First-principles data

α-cristobalite SiO2(101) with 4.9 single silanols per nm², reaction O-InMe2* + H2O2 → O-InMe(OMe)* + H2O (oxidant's insertion; following O-H* + InMe3 → O-InMe2* + CH4; the grafted In is bonded to one O and one OH of the surface), 1.63 nm² cell
functional: rev-vdW-DF2//r²SCAN+rVV10
remark: not checked against measurements; a higher saddle may lie on the way; other bonds change too; the path ends above the lowest product, and the step's own rise may be far lower
overall ΔE‡ including the desorption step (greatest rise from any state to any that follows it): 1.48 eV

hydroxyl-covered monoclinic ZrO2(-111) with a bridging OH density of 4.5 × 10¹⁴ cm⁻², I atom (bonded to Hf, and to Zr of the surface; accepting an H bond from O; one of 2 alike) of intact adsorbed HfI4, surface coverage 0.75 nm⁻²
functional: PBEsol ΔSCF on r²SCAN+rVV10 geometries
remark: not checked against measurements; a bond of the surface opens
I 3d5/2 binding energy shift relative to I bonded to Hf in gas-phase HfI4: -2.26 eV

ferroelectric Pca2_1 Hf0.5Zr0.5O2(001) film sandwiched between Ti-terminated TiN(111) electrodes under short-circuit conditions, 8 cation planes thick, ordered alloy, rock-salt TiN strained to fit the film, abrupt single-domain model, polarization counted from cubic fluorite, with La in place of all the outermost cations and 1/2 O removed for each outermost cation at its top interface, polarized toward the top interface
functional: PBEsol on r²SCAN+rVV10 geometries
remark: the same calculation in HSE06 missed its lab check; sensitive to spin
Φn (P pointing away from the interface): 0.75 eV
Schottky barrier for electrons ΦBn (P toward the contact): 0.86 eV
Φp (P pointing away from the interface): 3.28 eV
hole barrier height for polarization directed toward the interface: 3.18 eV

the gas-phase protolysis MoCp2Cl2 + HI → MoCpCl2I + CpH
functional: transition-state theory with Eckart tunneling on ωB97M-V//ωB97X-D3(BJ)
remark: this method missed its lab check on rates; needs a change of spin, so may be far slower
common logarithm of the high-pressure-limit reaction probability per collision at 100 °C on the triplet potential energy surface: -25.2
common logarithm of the high-pressure-limit reaction probability per collision at 200 °C on the triplet potential energy surface: -20.7
common logarithm of the high-pressure-limit reaction probability per collision at 300 °C on the triplet potential energy surface: -17.8
common logarithm of the high-pressure-limit reaction probability per collision at 400 °C on the triplet potential energy surface: -15.7

non-crystalline In–Ga–Zn oxide with [In]:[Ga]:[Zn] = 1:3:2, Ga atom (bonded to 4 O at 1.90 to 1.99 Å), non-defective cell, melt-quench realization 6
functional: LAK on r²SCAN geometries
remark: such values missed their lab check; a learned potential made the glass
⁷¹Ga quadrupolar coupling constant C_Q: 23.0 MHz

amorphous Ga-Zn oxide (Ga:Zn = 1:5), O atom (neighbours Zn at 1.80 Å (which has 3 O), Ga at 1.91 Å (4 O), Zn at 2.08 Å (4 O); 2.21 Å from the defect) at an O vacancy (charge +2; the missing O was bonded to 1 Ga and 3 Zn; nearest metals Ga at 2.0 Å, Zn at 2.1 Å, Zn at 2.6 Å, Zn at 2.7 Å and Ga at 3.2 Å), 1 eV broadening, energy scale calibrated to ZnO's measured peak
functional: r²SCAN with half a core hole
remark: such values missed their lab check; a learned potential made the glass
E_onset (O K-edge, σ = 0.25 Mb): 531.50 eV
centroid energy of the O K-edge absorption spectrum between 528 and 548 eV: 538.96 eV
O K-edge NEXAFS peak position (1st of 4): 533.2 eV
hν at the 2nd of 4 O K-edge absorption maxima: 535.6 eV
oxygen K-edge NEXAFS peak position (3rd peak out of 4): 543.3 eV
photon energy of the 4th of 4 absorption maxima at the oxygen K edge: 546.7 eV

AlAs, pair made of a beryllium substitutional on aluminum and a beryllium substitutional on aluminum (BeAl–BeAl), charge-state-specific ground-state geometry
functional: HSEsol
remark: not checked against measurements
P_min (q = 0), lowest principal value of the elastic dipole tensor Pij (P > 0 for expansion): -14.5 eV
P2 (q = 0), elastic dipole tensor eigenvalue with P1 ≤ P2 ≤ P3 (positive for expansion): -4.7 eV
largest eigenvalue of the defect force-dipole tensor at charge 0 (positive when the defect expands the lattice): -0.5 eV

Ti/Rh(111) (single adatom, 3% biaxial compression)
functional: RPBE
remark: the same calculation in r2SCAN+rVV10 missed its lab check on metal adatoms
adatom binding energy relative to the free atom (negative = bound): -5.792 eV

α-Al2O3 [R-3c], vanadium (V, which isn't a vacancy) on Al's site, charge +1, spin 1/2, about C1 symmetry, nucleus: Al with 6 O at 1.83 to 2.00 Å, 2.83 Å from the atom with the most spin
functional: DFT-HSE06
remark: the isotropic part lacks core polarization
isotropic component of the aluminum-27 hyperfine interaction: 13.3 MHz
axial part b of the aluminum-27 hyperfine interaction (A∥ = A_iso + 2b): 1.16 MHz

amorphous In2O3, In atom (neighbours O at 2.09, 2.11, 2.21, 2.23, 2.30 and 2.42 Å; nearest metal In at 3.06 Å; 4.39 Å from the defect) at an O vacancy holding one H (charge 0; as H on metal; the missing O was bonded to 4 In; nearest metals In at 2.4 Å, In at 2.5 Å, In at 2.5 Å, In at 2.5 Å and In at 2.6 Å)
functional: DFT-r2SCAN
remark: not checked against measurements; a learned potential made the glass; it may ionize in a larger cell; this method's Ga and In couplings were 30 to 70% too small in two measured radicals; the isotropic part lacks core polarization; this form is never the stable one in HSE06
isotropic ¹¹⁵In HFCC: 91.9 MHz
principal hyperfine parameter Aii of ¹¹⁵In (smallest in magnitude): 89.3 MHz
¹¹⁵In A-tensor principal value (middle by absolute value): 89.4 MHz
largest-magnitude principal value of the ¹¹⁵In hyperfine tensor: 96.8 MHz

Si(110), with one H on each top Si atom, etch step (*Si)(*SiH)2Si(OCH3) + HF(g) → (*Si)(*SiH)SiF(OCH3) + *SiH2 (HF breaking the Si-Si chain bond), 1.25 nm² cell
functional: r²SCAN+rVV10
transition-state shift in the cell's outward dipole moment, referenced to the surface before the step: -0.16 e Å
Hirshfeld charge at the saddle point on the F atom taking part in the reaction: -0.18 e
Hirshfeld charge at the saddle point on the H atom taking part in the reaction: 0.02 e
shift in the cell's outward dipole moment in the adsorbed-product state, referenced to the surface before the step: -0.07 e Å

(111) face of bare platinum, ordered monolayer of the thiol C6H5F9S (R-SH → RS* + ½ H2, R = 1H,1H,2H,2H-perfluorohexyl), 2.5 molecules/nm², 1 per cell
functional: BEEF-vdW on rev-vdW-DF2 geometries
remark: this kind of calculation missed its lab check; such changes were mostly too negative
Φ_coated − Φ_uncoated: -0.62 eV

diffusion of Re along the (10-11)[1-210] symmetric tilt GB in hcp Ru
functional: DFT-r2SCAN
remark: this method missed its lab check
Ea along [1-210], with any defect formation energy included: 3.96 eV
Ea along [10-1-2], with any defect formation energy included: 4.57 eV
change in diffusion activation energy from bulk to boundary (direction of lowest activation energy): -1.34 eV
segregation-corrected activation energy difference, Qgb + E_seg − Q_bulk (easiest direction): -1.41 eV

N vacancy near the SiO2/Al0.25Ga0.75N interface, polar faces of Al0.25Ga0.75N, 3.9 Å into the Al0.25Ga0.75N from interface 1, the metal face, (0001), of Al0.25Ga0.75N against SiO2, at a site bonded to 2 Al + 2 Ga
functional: DFT-HSE06
remark: one site in one model; a metastable level; includes a wider rearrangement of the stack; this method missed its lab check
vertical CTL from q = +2 to q = +1 with respect to the Al0.25Ga0.75N VBM: 1.61 eV
Franck-Condon shift in the final state of the +2 → +1 charge transition: 1.05 eV
vertical CTL from q = +1 to q = +2 with respect to the Al0.25Ga0.75N VBM: -0.34 eV
Franck-Condon shift in the final state of the +1 → +2 charge transition: 0.91 eV
mass-weighted displacement ΔQ between charge states +2 and +1: 3.8 amu^½ Å

the reaction Al(CH3CH(CH2)CH3)2(acac)* → Al(CH3CH(CH2)CH3)2* + acac* on Al/Cu-terminated θ-CuAl2(101), acac: acetylacetonate
functional: harmonic transition-state theory on RPBE//rev-vdW-DF2
log10 of the backward rate constant in site⁻¹ s⁻¹ at 300 °C and unit coverages: 6.7
log10 of the reactive sticking coefficient at 300 °C: -15.8

a-Sc2O3, reaction Sc-O + HF → Sc-F + H-O of one molecule with one Sc-O bond, for one 2.04 Å Sc–O linkage taken as typical, its attacked Sc having 5 bonds to O and its outgoing O bridging 4 Sc at 88°, 89° and 134° to the linkage
functional: r²SCAN+rVV10
remark: this method missed its lab check on reaction energies; a learned potential made the glass; other bonds change too; the search is unsure in glasses with a metal; the molecule falls apart with no barrier; the attacked bond doesn't fully break
reaction free energy (25 °C, 1 bar of each gas): -0.27 eV
reaction free energy (400 °C, 1 bar of each gas): 0.33 eV
reaction free energy (900 °C, 1 bar of each gas): 1.11 eV

amorphous In-Ga-Zn oxide (In:Ga:Zn = 3:2:1), O atom (bonded to 2 Ga and 1 Zn at 1.82 to 1.99 Å), defect-free, quenched sample 8
functional: LAK on r²SCAN geometries
remark: such values missed their lab check; a learned potential made the glass
nuclear quadrupole coupling constant C_Q of ¹⁷O: 4.93 MHz

gas-phase dissociative ionization e⁻ + MnCp(CO)2(NH3) → MnCp(CO)(NH3) + CO⁺ + 2 e⁻
functional: ωB97M-V//ωB97X-D3(BJ)
remark: not checked against measurements; the double hybrid and the other functionals disagree; a ground state's spin is unsure
0 K thermochemical limit for the reaction: 15.60 eV

intermediate in the gas-phase protonolysis reaction IrCl3 + N2H4 → Ir(NH2NH)Cl2 + HCl, triplet, whose only reacting bonds are the old H-N and the new Ir-N
functional: ωB97X-D3(BJ)
separation of the hydrogen and chlorine atoms between which the reaction forms a bond: 1.93 Å
H-Cl Mayer bond order (bond formed by the reaction): 0.30

a-InGaO (In:Ga = 3:1), O atom (bonded to 3 In; 3.61 Å from the defect) at an O vacancy with one H 2.6 Å away (charge -1; as H on metal; the missing O was bonded to 3 In; the metals nearest to the vacant site are In at 1.6 Å, In at 2.2 Å, In at 2.5 Å, In at 2.8 Å and Ga at 3.0 Å)
functional: HSE06 on r²SCAN geometries
remark: such values missed their lab check; a learned potential made the glass; it may ionize in a larger cell; metals trap two of the electrons, and in HSE06 such forms are almost never as stable as charge +1
nuclear quadrupole coupling constant C_Q of ¹⁷O: 4.73 MHz

aqueous In(OH)2(H2O)-OIn(OH)2(H2O) + Cl⁻ reaction (In–O cleavage, In2O3 cluster model), 3 additional explicit H₂O, etchant at 1 mol L⁻¹, path starting with binding of the new group at the metal center
functional: LC-ωPBE-D3(BJ)/SMD//B3LYP-D4
remark: this method missed its lab check; the change with temperature is unreliable; the metal has fewer neighbors than in many solids, so may react far more easily than its film; the metal may hold too few waters; ωB97M-V's barriers on metals are below measured ones; forms with a further bridge, which can be much lower, were left out
per-bond log10 TST rate (rate in s⁻¹) for 1 M etchant at T = 80 °C: 6.5

non-crystalline In–Ga–Zn oxide with [In]:[Ga]:[Zn] = 1:1:2, Zn atom (bonded to 4 O at 1.90 to 2.00 Å), non-defective cell, melt-quench realization 8
functional: r²SCAN with semicore states
remark: such values missed their lab check; a learned potential made the glass
nuclear quadrupole coupling constant C_Q of ⁶⁷Zn: -11.3 MHz

polar orthorhombic (Pca21) HfO2 with Mg on 3.12% of the cation sites and Nb on 6.25% of the cation sites, stress-free, one quasi-random Hf29Nb2MgO64 cell
functional: r²SCAN+rVV10
effective coordination number around Nb: 6.6
mean bond length at Nb sites: 2.046 Å
effective coordination number around Hf: 6.7
mean bond length at Hf sites: 2.128 Å
effective coordination number around Mg: 6.3
mean bond length at Mg sites: 2.156 Å

acid dissociation [CeF2(H2O)7]²⁺ ⇌ [CeF2(OH)(H2O)5]⁺ + H2O + H⁺ in water
functional: LC-ωPBE-D3(BJ)/SMD//B3LYP-D4 with no outer waters and a literature proton hydration energy
remark: the same calculation in ωB97M-V/SMD missed its lab check; the method's mean absolute error on like measurements is 4.1 log units
acid ionization constant (pK_a) at 25 °C: -2.1

Ir(CH2CHCH2)(CO)3* → Ir(CO)3* + CH2CHCH2* on Ir(211) precovered with 7.7 O atoms/nm², periodic surface cell of 1.82 square nanometres
functional: rev-vdW-DF2
remark: this method missed its lab check on clean surfaces' barriers; an adsorbed state may be short-lived; it may split as it lands; the barrier may be too high, as the path starts above the reactants' lowest state; a lower path may have been missed
forward activation barrier from the adsorbed reactant: 0.94 eV

diffusion of the interstitial B along the (112)[1-10] symmetric tilt grain boundary in C11b MoSi2
functional: DFT-r2SCAN
remark: not checked against measurements
E_segr vs the same defect in bulk MoSi2 (<0 = bound): -1.33 eV

bare AlN(10-10), C atom (in C2H8NSi; bonded to 3 H and N; one of 2 alike) of reacted SiH3(NMe2) (split into C2H8NSi (on Al and N) and H (on Al)), coverage 1.08 per nm²
functional: r²SCAN on r²SCAN+rVV10 geometries
remark: other products may be lower
Bader effective charge of carbon in the ground state: 0.26 e
QTAIM charge of C in the presence of the core hole, including the hole's charge: -0.83 e
increase in the adsorbate's Bader electron population with the core hole (an overestimate of the charge transfer): 0.16

a-InGaO (In:Ga = 1:1), Ga atom (neighbours O at 1.80, 1.83, 1.84 and 2.00 Å; nearest metal Ga at 2.77 Å; 2.45 Å from the defect) at an O vacancy (charge +2; the missing O was bonded to 1 In and 2 Ga; nearest metals In at 2.2 Å, Ga at 2.4 Å, Ga at 2.8 Å, In at 2.9 Å and In at 3.4 Å)
functional: LAK on r²SCAN geometries
remark: such values missed their lab check; a learned potential made the glass; includes a lasting rearrangement of the glass
⁷¹Ga quadrupolar coupling constant C_Q: 35.2 MHz
asymmetry parameter η of the electric field gradient tensor: 0.20

hydroxylated hexagonal La2O3(0001), with 10.0 OH per nm², Si atom (in SiH3; bonded to 3 H, and to O of the surface) of the adsorbed product of the step O-H* + SiH3(NiPr2) → O-SiH3* + HNiPr2, coverage 0.83 per nm²
functional: HSE06 ΔSCF on r²SCAN+rVV10 geometries
remark: its lab check passed, but had no case like this; one of several forms of this termination; the surface is metastable, as it has a lower form; the product may have lower forms; a little less sure, as it converged slowly
Si 2p3/2 binding energy (referenced to the vacuum level of the adsorbate-free surface, calibrated to one measured line): 105.18 eV

monoclinic HfO2 [P21/c], C on O's site next to Nb on Hf's site, charge +2, spin 1/2, on the O site with 3 Hf at a mean 2.08 Å, about C1 symmetry, nucleus: O with 1 Nb at 1.99 Å and 2 Hf at 2.12 to 2.20 Å, 2.59 Å from the atom with the most spin
functional: r²SCAN on HSE06 geometries
remark: in a test radical the isotropic part was over 25% off the all-electron value
isotropic hyperfine parameter a for ¹⁷O: -16.8 MHz
axial component of the ¹⁷O hyperfine tensor, (A∥ − A_iso)/2: -10.4 MHz

cleavage of AlH3* into AlH2* + H* on a D0₂₃ ZrAl3(110) slab terminated by Al
functional: rev-vdW-DF2
Al-H bond length in the transition state (breaking bond): 3.05 Å
ν_imag of the transition state (magnitude, slab frozen): 273 cm-1
total net Bader charge of the adsorbed species in the TS geometry: -1.28 e
ΔE_ZPE‡ for the forward reaction: -0.07 eV

Cl transfer from adsorbed SiH3Cl to the surface, leaving adsorbed SiH3, on Si-terminated C54-TiSi2(111) already bearing 1.7 C6H6 per square nanometer, periodic surface cell of 1.82 square nanometres
functional: optB88-vdW//rev-vdW-DF2
remark: the same calculation in rev-vdW-DF2 missed its lab check on clean surfaces' barriers; only an estimate, as no saddle converged
activation barrier for the back reaction starting from separately adsorbed products: 0.49 eV
apparent activation energy relative to the gas-phase reactant: -0.31 eV